Computed values

r2SCAN+rVV10 run on AlN(0001) with 3/4 ML of F (1 ML = one per top-layer Al atom), Mo atom (bonded to 2 O and 2 Cl, and to F of the surface) of intact adsorbed MoO2Cl2, 1.00 nm⁻² coverage (remark: the slab has an unscreened polarization field; a bond of the surface opens) finished: smallest bonded Mo–O distance = 1.73 Å, distance from Mo to its farthest bonded O neighbor = 1.74 Å, smallest bonded Mo–Cl distance = 2.19 Å, distance from Mo to its farthest bonded Cl neighbor = 2.22 Å, adsorbate–surface Mo–F bond length = 2.27 Å, vertical position with respect to the top non-H surface atom prior to adsorption = 1.1 Å